zircon VScO4 / r²SCAN / median photon energy hν for optical transitions 6.850 eV
tetragonal NiCdOS [P4/nmm] / PBEsol+DMFT / computed band gap 0.69 eV
CaInF6 [Fm-3m] / GGA-PBEsol / incompressibility 52 GPa
B2 GaCo [Pm-3m] / HSE / N(E) within ~0.2 eV of EF 0.272 states/eV per atom / ⟨vF⟩ 3.683 10⁵ m/s
Ti2SnSe6 [P-31m], at 0.5 GPa / r2SCAN+D3(BJ) / N(E) within ~0.2 eV of EF 0.213 states/eV per atom
CsMg2I5 [C2] / HSE12+SOC (remark: without LO-TO splitting) / highest optical phonon frequency at Γ 297 cm^-1
cubic gadolinium oxide (GdO2) [Fm-3m] / PBEsol+U / N(E) within ~0.2 eV of EF 0.805 states/eV per atom / ⟨vF⟩ 2.596 10⁵ m/s / DOS spin polarization near EF 99.80 % / maximum site-projected spin moment 6.826 Bohr magnetons / energy per atom referenced to the C2/m structure 243.8 meV per atom
fcc Ar [Fm-3m], P = 1.5 GPa / r²SCAN / CBM effective mass 0.53 m0; vs observed: Ar (solid, Fm-3m) at ambient pressure: electron mass = 0.5 m_e (from Wannier series of Xe impurity, impurity exciton spectra)
monoclinic Cu5Pb intermetallic [C2/m] / WC (remark: doubtful: it includes the strain energy of another functional's geometry) / E_f 0.20 eV/atom
triclinic PtNbS2TeSe [P1], P1 ordered phase, 80% dissimilar pairs / PET-OMAD-S (machine-learned potential) (remark: doubtful: it includes the strain energy of another functional's geometry) / E_f -0.59 eV/atom
CCl2F2 [Fdd2], at 1 GPa / r2SCAN+D3(BJ) (remark: doubtful: two programs disagree under rev-vdW-DF2) / hole effective mass mh* harmonically averaged over directions 6.483 m0
trigonal Bi3ScSb2Te9 [P3m1] / rev-vdW-DF2 / volume per atom 33.3 Å³/atom
tetragonal lithium mercury aluminum selenide (LiHg2AlSe4) [I-4] / HSE12+SOC / softest optical mode frequency at q = 0 (negative if unstable) 34.24 cm^-1
rhombohedral cobalt chloride (CoCl3) [R-3] / r2SCAN+rVV10 / elastic tensor component C33 33.28 GPa / elastic tensor component C44 6.86 GPa / Hill-averaged Poisson ratio 0.256
CsKGe2P2 [P3m1] / GGA-PBEsol / extinction coefficient at 193 nm 2.140
greenockite (CdS), uniaxially strained by +1% along [1-100], zero transverse strain / mBEEF / CBM effective mass 0.18 m0; vs observed: unstrained CdS (P63mc): electron mass = 0.2 m_e (at Γ)